First-principles data

The band of the antisymmetric deformation of CH3 bonded to Si (6 modes per cell) at the reacting site after the step O-H* + SiMe3(NMe2) → O-SiMe3* + HNMe2 on hydroxylated α-Al2O3(1-102), with 4.1 terminal OH and 4.1 bridging OH per nm² (1.2 nm² cell) was studied in rev-vdW-DF2 (remark: not checked against measurements; the product may have lower forms), where its infrared intensity per cell for polarization perpendicular to the surface equals 6.0 km/mol.
Within RPBE on r2SCAN geometries, amorphous Cu$_{50}$Ta$_{50}$ with one Cu atom replaced by Ta (mean across local environments, one per site) (remark: not checked against measurements; a learned potential made the glass; only 1 site gave a value; sites were chosen for an easy hop of the host's atom) is found to have an E$_{bind}$ to an adjacent Cu vacancy (> 0 for attraction) of -0.16 eV.
Within HSE06 hybrid DFT, the complex formed by an Al-on-La substitution and a N-on-O substitution in hexagonal La$_{2}$O$_{3}$ [No. 164] (charge +2, spin 1/2, on the O site with 4 La at a mean 2.39 Å, about C1 symmetry, nucleus: La with 7 O at 2.32 to 2.78 Å, 3.54 Å from the atom with the most spin) (remark: the isotropic part lacks core polarization) is found to have a principal ¹³⁹La hyperfine coupling of smallest magnitude of 5.97 MHz, an intermediate-magnitude principal value of the HFC tensor A(¹³⁹La) of 6.22 MHz and a largest-magnitude principal value of the HFC tensor A(¹³⁹La) of 17.0 MHz.
the protolytic elimination of HCl from WO(OH)2Cl2 + H2O to form WO(OH)3Cl in the gas phase was studied in CCSD(T)//ωB97X-D3(BJ) (remark: the same calculation in ωB97M-V missed its lab check on activation energies; the saddle lies below the separated products; its basis overbinds saddles with such heavy atoms, so the barrier is probably too low), where its ΔH‡(298 K) relative to separated reactants on the singlet surface equals 1.8 kJ/mol.
Within HSE06-D3(BJ)//r2SCAN+rVV10, the reaction PbH* + F* → Pb vacancy + PbHF(g) at a top Pb atom (originally bonded to 7 F) on β-PbF2(111) (1.35 nm² cell) (remark: not checked against measurements; may include a rearrangement of the surface; the vacancy's form may be peculiar to r2SCAN+rVV10) is found to have an energy cost of releasing the etch product from the surface into the gas phase of 2.45 eV.
diffusion of the pair of substitutional Ti and a vacancy on Rh sites along the Σ3 (111)[1$\bar{1}$0] symmetric tilt grain boundary in CsCl-type RhAl was studied in DFT (PBEsol) (remark: not checked against measurements; not relaxed in its magnetic state), where its defect segregation energy with respect to bulk RhAl (negative = bound) equals -1.85 eV.
The complex formed by a Mg-on-Zn substitution and a Si-on-Zn substitution in B4 ZnO (charge +2, Cs symmetry, local vibrational mode: the 7th highest of 9 found about its light atoms, in a phonon gap) was studied in r2SCAN meta-GGA (remark: its lab check passed, but had no case like this; further local modes may be missing), where its ²⁴Mg → ²⁶Mg isotope shift of the harmonic frequency (defect Mg atom substituted) equals -3.3 1/cm.
Within PBEsol on HSE06 geometries, a Mo-on-Ga substitution in monoclinic Ga$_{2}$O$_{3}$ (charge +2, spin 1/2, on the Ga site with 6 O at a mean 2.00 Å, about Cs symmetry, nucleus: Ga with 4 O at 1.82 to 1.91 Å, 3.52 Å from the atom with the most spin, mean of 2 alike) is found to have a ⁶⁹Ga quadrupole coupling constant of 22.8 MHz and a net unpaired spin inside the atomic Voronoi polyhedron of 0.001 electrons.
A S-on-O substitution in rutile SnO$_{2}$ [No. 136] (total magnetization (μB): 1 for q = +5, 0 for q = +4) was studied in HSE06 hybrid DFT (remark: one charge is never the lowest (negative U); the same atoms are lower as another defect; it has rearranged away from the named sites; an unsure charge correction; such values missed their lab check), where its relaxation energy in charge state +5, from the equilibrium geometry of charge state +4 equals 1.38 eV, its mean number of phonons emitted (Huang–Rhys factor) on relaxing in charge state +5 from the charge +4 geometry equals 67, its ħΩ (charge +5, +5/+4 configuration coordinate) equals 17 meV, its relaxation energy in charge state +4, from the equilibrium geometry of charge state +5 equals 1.62 eV, its mean number of phonons emitted (Huang–Rhys factor) on relaxing in charge state +4 from the charge +5 geometry equals 74 and its ħΩ (charge +4, +5/+4 configuration coordinate) equals 19 meV.
Within CCSD(T)//ωB97X-D3(BJ), the gas-phase dissociative electron attachment e⁻ + GeMe3(OMe) → GeMe2(OMe) + CH3⁻ (remark: not checked against measurements) is found to have a thermodynamic threshold (T = 0 K) of 3.41 eV.
polar orthorhombic (Pca21) Hf$_{0.5}$Zr$_{0.5}$O$_{2}$ with La on 6.25% of the cation sites and P on 6.25% of the cation sites (cell relaxed to zero stress, single Hf$_{14}$Zr$_{14}$La$_{2}$P$_{2}$O$_{64}$ SQS, lowest-energy polarization inversion path found with no imposed uniformity, 32 f.u.) was studied in r2SCAN+rVV10 (remark: not checked against measurements; the polar phase is strongly distorted; a more distorted form of the stress-free polar phase is lower; the path passes a structure below both polar states; its saddle is one of uniform reversal), where its ferroelectric switching energy barrier equals 3.4 meV per formula unit.
An ordered monolayer of the carboxylic acid C8H8O2 (R-COOH → RCOO* + H*, R = benzyl, H* on a surface anion) on ($\bar{1}$11) face of bare monoclinic HfO$_{2}$ (coverage 4.58 molecules nm⁻², 2 per surface cell) was studied in rev-vdW-DF2 (remark: this kind of calculation missed its lab check), where its adlayer thickness from the outermost atom of the uncoated surface to that of the adsorbates, disregarding hydrogen equals 6.8 Å.
gallium vacancy near the heterointerface of pseudomorphic Al$_{0.5}$Ga$_{0.5}$N grown on GaN(0001) (1.0 Å into the Al0.5Ga0.5N from interface 2, the N face, (000-1), of GaN against Al0.5Ga0.5N, at a site bonded to 4 N, Fermi level at the VBM of GaN, against α-Ga) was studied in HSE06 hybrid DFT (remark: one site in one model; a broken-symmetry spin state; a hybrid's energy for a metal is a doubtful reference; not checked against measurements), where its ΔH$_{f}$ (q = +1) equals 7.25 eV.
Within r2SCAN meta-GGA, the (100) surface of InAs [F-43m] (18.3 Å slab, with a stepped cut in a cell of 6.11 × 6.11 Å, for the In atom 1.82 Å below the outermost atom) (remark: the clean faces are a reconstruction, which may need heat to form; may depend on the slab's thickness) is found to have a net Bader charge of 0.75 e and a minimum In-As distance of 2.655 Å.
Within binary-encounter-Bethe (BEB) theory on G0W0 levels//ωB97X-D3(BJ), gaseous IrF2(NH2) (name: amidodifluoroiridium) (remark: not checked against measurements) is found to have an electron-impact ionisation rate coefficient for Maxwellian electrons at kT = 2 eV of 4e-16 m³/s, an electron-impact ionisation rate coefficient for Maxwellian electrons at kT = 3 eV of 2.8e-15 m³/s, an electron-impact ionisation rate coefficient for Maxwellian electrons at kT = 5 eV of 1.6e-14 m³/s and an electron-impact ionisation rate coefficient for Maxwellian electrons at kT = 10 eV of 7.8e-14 m³/s.
Al(CH3)F2 adsorbed on Al-terminated D023-ZrAl3(110) was studied in r2SCAN+rVV10//rev-vdW-DF2 (remark: the same calculation in rev-vdW-DF2 missed its lab check), where its chemisorption or physisorption energy (negative if bound) equals -2.26 eV and its formation energy relative to Al(s), CH$_{4}$(g), HF(g) and H$_{2}$(g) equals -4.29 eV.